{"compound": "2H-WS2 (P63/mmc) doped on the S site to Se/(Se + S) = 6.25% (2.3×10²¹ cm⁻³)", "system": "bulk layered host at its undoped r2SCAN+rVV10 lattice constants, regularly spaced neutral dopants, without spin-orbit effects", "method": "LAK on r2SCAN+rVV10 geometries", "remark": "not checked against measurements", "dopant scattering potential for electrons (rms matrix element times cell volume, between states 1.14 Å⁻¹ apart and 0.01 eV from the band edge) [eV Å³]": 4}
{"compound": "α-cristobalite SiO2(101) with 4.9 single silanols per nm²", "system": "band of the rock of CH2 bonded to C and Mo (one mode per cell) at the reacting site after the step O-MoCl4* + AlEt3 → O-MoEtCl3* + AlEt2Cl (earlier: MoCl5 binds at O-H and loses Cl as HCl), 1.6 nm² cell", "method": "r2SCAN+rVV10", "remark": "not checked against measurements; the product may have lower forms", "infrared intensity (per cell, field normal to the surface) [km/mol]": 0.0}
{"compound": "β-gallium oxide", "space_group": "C2/m, No. 12", "system": "In_{Ga}–O_{i}, charge -1, spin 1/2, on the Ga site with 6 O at a mean 2.00 Å, about C1 symmetry, nucleus: Ga with 6 O at 1.85 to 2.10 Å, 3.36 Å from the atom with the most spin", "method": "DD-PBE0 on HSE06 geometries", "remark": "this charge is never the stable one; the isotropic part lacks core polarization", "isotropic ⁶⁹Ga hyperfine coupling a [MHz]": -26.6, "axial ⁶⁹Ga hyperfine coupling b (A∥ = a + 2b) [MHz]": 0.49}
{"compound": "Ge(111) terminated with one F per outermost Ge atom", "system": "etch step (*Ge)3GeF + HCl(g) → (*Ge)2GeClF + *GeH (HCl breaking the Ge-Ge back bond), A = 1.25 nm² per surface cell", "method": "HSE06-D3(BJ)//r2SCAN+rVV10", "remark": "r2SCAN+rVV10 missed its lab check on barriers", "activation barrier (from the adsorbed state) [eV]": 1.65, "transition-state energy (relative to the separated reactants) [eV]": 1.53, "reverse barrier [eV]": 1.19, "overall barrier (largest rise from any state to a later one) [eV]": 1.65}
{"compound": "Cl adsorbed on the Al/Rh-terminated (110) surface of RhAl with 4.9 preadsorbed I atoms per nm²", "system": "lateral cell area: 1.01 nm²", "method": "optB88-vdW//rev-vdW-DF2", "remark": "the same calculation in rev-vdW-DF2 missed its lab check on clean surfaces", "adsorption energy (negative if bound) [eV]": -3.01, "change in adsorption energy from the clean surface (positive if weaker) [eV]": 0.49}
{"compound": "amorphous InGaZnO_x (In/Ga/Zn molar ratio 1/1/2)", "system": "O atom (neighbours Zn at 1.90 Å (which has 4 O), Zn at 1.92 Å (4 O), Zn at 1.97 Å (4 O), Zn at 2.05 Å (4 O)), pristine structure from quench run 5, 1 eV line broadening, absolute energy scale set by the measured peak of ZnO", "method": "r2SCAN with a full core hole", "remark": "not checked against measurements; a learned potential made the glass", "peak cross-section of the O K-edge absorption (1st of 3 peaks) [Mb]": 1.07, "peak cross-section of the O K-edge absorption (2nd of 3 peaks) [Mb]": 0.94, "peak cross-section of the O K-edge absorption (3rd of 3 peaks) [Mb]": 0.47}
{"compound": "orthorhombic titanium disilicide", "space_group": "Fddd, No. 70", "system": "Ir solute, Δμ_i ≤ 0 and vacancy E_f ≥ 0 as the only bounds on the rich limits, no limits from other compounds", "method": "r²SCAN", "remark": "not checked against measurements", "equilibrium activation energy of diffusion as an interstitial, from its most stable site (Ti-rich) [eV]": 2.62, "equilibrium activation energy of diffusion as an interstitial, from its most stable site (Si-rich) [eV]": 3.58}
{"compound": "amorphous Ga-Zn oxide (Ga:Zn = 5:1)", "system": "O atom (bonded to 2 Ga and 1 Zn; 2.23 Å from the defect) at interstitial H (charge -1; as a hydroxyl; nearest metals Ga at 2.4 Å, Ga at 2.6 Å, Ga at 2.7 Å, Zn at 3.0 Å and Ga at 3.2 Å)", "method": "r²SCAN", "remark": "such values missed their lab check; a learned potential made the glass; metals trap two of the electrons", "quadrupole coupling C_Q of ¹⁷O [MHz]": 4.48, "field-gradient asymmetry η": 0.58}
{"compound": "non-passivated (11-20) surface of 4H-SiC", "system": "C atom (bonded to 3 H and N; the higher in binding energy of 2 such) of intact adsorbed SiMe3(NMe2), adsorbate coverage of 0.93 per nm²", "method": "PBEsol ΔSCF on r2SCAN+rVV10 geometries", "remark": "not checked against measurements; at best metastable, as a reacted form is lower", "core-level C 1s binding-energy shift (relative to C bonded to 3 H and N in gaseous SiMe3(NMe2)) [eV]": 0.07}
{"compound": "diamond cubic silicon", "space_group": "Fd-3m, No. 227", "system": "Pd_{i} center, charge q = 0, n_def = 1×10²⁰ cm⁻³", "method": "r2SCAN + T-matrix and Boltzmann transport", "remark": "this method missed its lab check; rough, as an atom is too loosely held to be harmonic", "reduction of the lattice thermal conductivity at 300 K [%]": 63, "added thermal resistivity at 300 K [m K/kW]": 10}
{"compound": "hexagonal zirconium diboride", "space_group": "P6/mmm, No. 191", "system": "Ca diffusion by exchange with a vacancy, substitutional on the Zr site, paired with V_Zr", "method": "RPBE on r2SCAN geometries", "remark": "not checked against measurements; activation energies built on it missed their lab check", "migration barrier (within the (001) plane) [eV]": 5.52, "upper bound on the migration barrier (in all three dimensions) [eV]": 7.87, "top of the highest hop in which the guest moves (above the lowest guest-vacancy pair) [eV]": 3.37}
{"compound": "sphalerite zinc selenide", "system": "Se_{Zn} center, charge +2, atom: Zn with 4 Se at 2.43 to 2.55 Å, 4.1 Å from the defect", "method": "PBEsol ΔSCF on r2SCAN geometries", "remark": "such values missed their lab check, which had only other elements", "core-level Zn 2p binding-energy shift (relative to the perfect crystal) [eV]": 0.67}